[r2SCAN meta-GGA] ZnGaInO₄ (P2/m), vacancy–Sn defect pair (V_{O}–Sn_{Ga}), cation-ordered model, O sublattice site surrounded by 2 Ga + 2 Zn at 1.99 Å on average, spin moment 0 μB at charge +3 and 1 μB at charge +2, higher-energy local minimum at charge +3 (remark: one charge is never the lowest (negative U); the pair isn't bound at some charges; one charge would lose its carrier to a band; the carrier changes its orbital on the way; such barriers missed their lab check, and real ones can be far lower): Marcus barrier for electron capture in charge state +3 = 0.13 eV, classical h⁺ capture barrier (CCD curve crossing, q_initial = +2) = 0.33 eV, activation barrier for capture of a hole at charge +2, Marcus model = 0.31 eV
[PBE0-D3(BJ)/SMD//B3LYP-D4 with no outer waters] the aqueous conversion of [CoCl2(H2O)4] (octahedral, quartet) to [CoCl2(H2O)3] (trigonal bipyramidal, quartet), balanced by liquid water (remark: not checked against measurements): ΔG° at 25 °C = -7.5 kJ mol⁻¹
[optB88-vdW//rev-vdW-DF2] Al(CH₃)₂Cl* fragmentation step giving Al(CH₃)Cl* + CH₃* on an Cu(111) slab (remark: the same calculation in rev-vdW-DF2 missed its lab check): forward barrier E_a,fwd, referenced to the adsorbed reactant = 0.55 eV, transition-state energy relative to the gas-phase reactant = -0.54 eV
[LAK on r2SCAN geometries] Ga₂O₃ (amorphous), O atom (bonded to 3 Ga at 1.83 to 2.00 Å), melt-quench model no. 4, without defects (remark: such values missed their lab check; a learned potential made the glass): ¹⁷O quadrupolar coupling constant C_Q = 5.84 MHz
[optB88-vdW//rev-vdW-DF2] HEtCp molecule adsorbed on the (211) surface of rhodium, EtCpH: 1-ethylcyclopentadiene (remark: the same calculation in rev-vdW-DF2 missed its lab check on binding energies): harmonic Gibbs free energy of adsorption at 10 Pa and 200 °C = -1.51 eV, harmonic Gibbs free energy of adsorption at 10 Pa and 300 °C = -1.22 eV, harmonic Gibbs free energy of adsorption at 10 Pa and 400 °C = -0.93 eV
[B2GP-PLYP-D3(BJ)//ωB97X-D3(BJ)] dissociation of an isolated PdOCl molecule into PdCl and O⁻ upon capture of a free electron (remark: not checked against measurements): E_th (thermochemical, 0 K) = 0.99 eV
[r2SCAN with HSE06 band edges] alpha-CaF₂, Hf at the Ca position (remark: spin-orbit coupling matters here, and is left out; less sure for a partly filled d or f shell; a charge may not be stable; the host's gap may be too narrow): (0/+) thermodynamic transition level above the valence band edge = 8.18 eV, (0/+) thermodynamic transition level below the conduction band edge = 1.26 eV, (-/0) thermodynamic transition level above the valence band edge = 8.30 eV, (-/0) thermodynamic transition level below the conduction band edge = 1.15 eV
[rev-vdW-DF2] triclinic WO3 (P-1) (remark: has imaginary modes): relative energy of a competing P4̄21m phase (this structure = 0) = 0.006 eV per atom, relative energy of a competing Pbcn phase (this structure = 0) = 0.001 eV per atom
[B2GP-PLYP-D3(BJ)//ωB97X-D3(BJ)] gaseous InH3(py), name: trihydrido(pyridine)indium (remark: not checked against measurements): first vertical ionization energy = 9.14 eV, adiabatic ionization energy (cation is a weakly bound complex of fragments) = 7.38 eV, vertical electron affinity (VEA) = 0.05 eV, adiabatic electron affinity E_ea = 0.48 eV, negative-ion vertical detachment energy = 0.72 eV
[ωB97M-V//ωB97X-D3(BJ)] gaseous W(CO)4(SMe2)⁻, anion of: tetracarbonyl(dimethyl sulfide)tungsten: spin multiplicity of the ground state = 2
[harmonic transition-state theory on RPBE//rev-vdW-DF2] reaction Ir(acac)(CO)2* + O* → Ir(CO)2* + CH3C(O)2CHC(CH3)O* on Ir(111), acac: acetylacetonate (remark: the path may rise further; only an estimate, as no saddle converged): log10 of the forward rate coefficient in s⁻¹ per surface site at 200 °C, for unit coverages of the reactants = -10.8, log10 of the forward rate coefficient in s⁻¹ per surface site at 300 °C, for unit coverages of the reactants = -6.6, log10 of the forward rate coefficient in s⁻¹ per surface site at 400 °C, for unit coverages of the reactants = -3.6, log10 k_b (s⁻¹ per site, unit coverages) at 300 °C = -1.3
[ωB97M-V/SMD//B3LYP-D4 with 12 explicit outer waters] the aqueous half-reaction [Pd(OH)6]²⁻ + 2 H⁺ + 2 e⁻ ⇌ [Pd(OH)4]²⁻ + 2 H2O (remark: the method's mean absolute error on like measurements is 0.19 V): standard reduction potential E° versus the standard hydrogen electrode = 1.38 V
[HSE06-D3//r2SCAN+rVV10] acetylacetone (enol) adsorbed on amorphous HfO2 with 6.7 F per nm², coverage 0.84 per nm², intact (remark: not checked against measurements; one small patch, and a learned potential made the glass; the surface is metastable, as it has a lower form): energy of adsorption, negative when adsorption is favorable = -1.72 eV
[PBEsol on rescaled r2SCAN geometries] NiAl (Pm-3m), interstitial B, most stable site, B next to 2 Ni and 4 Al, B taken from B2H6 with release of H2 (remark: not checked against measurements): dissolution energy neglecting zero-point vibrations = 2.85 eV, energy of dissolution (r2SCAN ZPVE included) = 2.54 eV
[transition-state theory on ωB97M-V//r2SCAN+rVV10] Ge(100)-(2×1), with one H on each dimer atom, reaction Ge-H* + BuSH → Ge-SBu* + H2 (BuSH = butanethiol), 1.28 nm² cell, gas at 10 Pa (remark: not checked against measurements): log10 k_des (k_des in s⁻¹) for the gaseous product at 250 °C = 12.7
[dielectric-dependent range-separated hybrid r2SCAN] Sn-substitutional Cu in freestanding ML 1T-SnS₂ (remark: a further charge may be stable; a charge is only barely stable): largest stable q (signed) = 2 e, lowest stable charge state = -2 e
[r2SCAN meta-GGA] amorphous oxide with a metal composition of In:Ga:Zn = 1:3:2, Zn atom (bonded to 4 O; 2.85 Å from the defect) at an O vacancy holding one H (charge +1; as H on metal; the missing O was bonded to 2 Ga and 1 Zn; nearest metals Ga at 2.0 Å, Ga at 2.0 Å, Zn at 2.9 Å, Ga at 3.2 Å and Ga at 3.3 Å) (remark: such values missed their lab check; a learned potential made the glass): ⁶⁷Zn NMR quadrupolar coupling parameter C_Q = 36.7 MHz, EFG tensor asymmetry = 0.46
[ωB97M-V/SMD//B3LYP-D4 with 12 explicit outer waters] the aqueous equilibrium [In(H2O)6]³⁺ + SO4²⁻ ⇌ [In(SO4)(H2O)5]⁺ + H2O, ligand, in any protonation state: sulfate (remark: this method missed its lab check; the method's mean absolute error on like measurements is 1.8 log units): log10 of the complex formation constant at 25 °C = 6.6, standard reaction Gibbs energy at 25 °C = -37.7 kJ mol⁻¹
[scalar-relativistic r2SCAN] an isolated pair of neutral Cr and Fe atoms, lowest electronic state found, classical scattering by the repulsive part of the potential, by centre-of-mass energy (remark: not checked against measurements): momentum-transfer cross section at 100 eV = 2.83 Å², momentum-transfer cross section at 300 eV = 1.79 Å², momentum-transfer cross section at 1000 eV = 0.995 Å², momentum-transfer cross section at 3000 eV = 0.520 Å²
[rev-vdW-DF2] SiCl₂ on Si-terminated MnP-type RhSi(011), axes b < a < c: zero-point energy change on adsorption (ΔZPE) = 0.05 eV, net charge of the adsorbed species by Bader analysis = 0.30 e, change in work function due to adsorption of one adsorbate per 1.58 nm² = 0.15 eV, highest harmonic vibrational frequency of the adsorbate = 511 cm^-1
[transition-state theory on r2SCAN-D4//PBE0-D3(BJ)] gas-phase reaction SiH2(NEt2)2 + NH3 → SiH(NH2)(NEt2)2 + H2 (remark: not checked against measurements; the barrier from the reactants' complex may be much higher): lg(k′/s⁻¹) at 200 °C and 100 Pa coreactant partial pressure, pseudo-first-order = -12.7, lg(k′/s⁻¹) at 300 °C and 100 Pa coreactant partial pressure, pseudo-first-order = -10.3, lg(k′/s⁻¹) at 400 °C and 100 Pa coreactant partial pressure, pseudo-first-order = -8.5
[ωB97M-V//ωB97X-D3(BJ)] gas-phase dissociative ionization e⁻ + Fe(C4H6)(CO)2 → Fe(CO)2 + 1,3-C4H6⁺ + 2 e⁻, ligand: butadiene (remark: not checked against measurements; a ground state's spin is unsure): E_th (thermochemical, 0 K) = 10.70 eV
[rev-vdW-DF2] SiF₃I(ads) → SiF₃(ads) + I(ads) on C54-TiSi₂(131) (Si/Ti termination, a < b < c): length of the breaking Si-I bond in the transition state = 2.62 angstrom, magnitude of the imaginary frequency at the transition state in the rigid-slab approximation = 78 cm^-1, net Bader charge of the adsorbate at the transition state = -0.34 e, change in forward activation energy on including zero-point energy = -0.03 eV
[PBEsol (partly with r2SCAN force constants) + T-matrix and Boltzmann transport] C (Fd3̄m), Sb at a substitutional site, charge state +1, free-carrier scattering neglected, defect concentration 1 × 10²⁰ cm⁻³ (remark: the same calculation in r2SCAN missed its lab check on dopants that give free carriers; from a small supercell, whose images affect the defect strongly): ⟨τ_ph-def⁻¹⟩ at 4 THz (IFC perturbation only) = 0.21 ns⁻¹, ⟨τ_ph-def⁻¹⟩ at 6 THz (IFC perturbation only) = 1.1 ns⁻¹, ⟨τ_ph-def⁻¹⟩ at 8 THz (IFC perturbation only) = 4.1 ns⁻¹, ⟨τ_ph-def⁻¹⟩ at 12 THz (IFC perturbation only) = 37 ns⁻¹, ⟨τ_ph-def⁻¹⟩ at 16 THz (IFC perturbation only) = 170 ns⁻¹, ⟨τ_ph-def⁻¹⟩ at 24 THz (IFC perturbation only) = 86 ns⁻¹